According to r2SCAN meta-GGA, CrGe3 (space group P-3m1) has an E_f of 0.12 eV per atom. At the r2SCAN meta-GGA level, ScRu3Ge (space group P21/m) shows an E_f of -0.39 eV per atom. According to r2SCAN+rVV10, VBi3 (space group Pnma) has a largest atom-resolved magnetic moment of 1.79 μ_B, a volume magnetization μ0M of 0.00 T, an absolute value of the spin polarization at EF of 0.00 % and an energy of the lowest non-ferromagnetic order relative to the ferromagnetic state of -182 meV per magnetic atom. At the r2SCAN+rVV10 level, ZrVTe4 (space group P2_1/m) shows an average volume per atom of 27.2 Å³/atom. At the r2SCAN meta-GGA level, the (20-21) surface plane of TiMnGe (space group P-62m) shows a specific surface energy of 1.79 J/m². At the r2SCAN meta-GGA level, Sc3Sn4B (space group C2) (remark: the magnetic order is undecided) shows a largest atom-resolved magnetic moment of 0.06 μ_B, a volume magnetization μ0M of 0.00 T, an absolute value of the spin polarization at EF of 4 % and an energy of the lowest non-ferromagnetic order relative to the ferromagnetic state of 1 meV per magnetic atom. According to r2SCAN+rVV10, Cu2MnHfS4 (space group Pc) has a calculated density of 5.71 g/cm^3 and a cohesive energy of 4.87 eV per atom. At the r2SCAN+U level, Ni2WO6 (space group P2/c) shows an average volume per atom of 13.1 Å³/atom. At the r2SCAN meta-GGA level, VNiSi (space group Pnma) shows a total magnetic moment per atom of 0.00 μB/atom. According to r2SCAN+rVV10, ordered In0.5Al0.5F2 (space group P4/mbm) has a total magnetic moment per atom of 0.00 μB/atom. At the r2SCAN+DMFT at 600 K with a fixed double counting level, Hf4VC3P2 (space group P-3m1) (double counting: fixed, bands: r2scan, kelvin: 600) shows a magnetic-ion contribution to the states at the poorer edge of the DMFT gap (0 if there is no gap or a wide band sets it) of 0.00 %. At the HSE06 hybrid DFT level, aluminum antimonide shows a computed minimum direct band gap of 2.32 eV. Experimentally, AlSb (F-43m) has a smallest direct gap of 2.22 eV (300 K, optical). According to r2SCAN+rVV10, mercury telluride (space group P-3m1) has a computed band gap Eg of 0.00 eV. As measured, HgTe (phase not stated) has a band gap of 0.0 eV (zero-gap material). According to r2SCAN meta-GGA, InThMo2N5 (space group Pm) has an average volume per atom of 12.8 Å³/atom. According to r2SCAN+rVV10, Sc2VTe5 (space group C2/c) has a computed band gap Eg of 0.68 eV. According to r2SCAN+U, CoPdZrO6 (space group P312) has a largest atom-resolved magnetic moment of 0.95 μ_B, a volume magnetization μ0M of 0.00 T and an energy of the lowest non-ferromagnetic order relative to the ferromagnetic state of -5 meV per magnetic atom.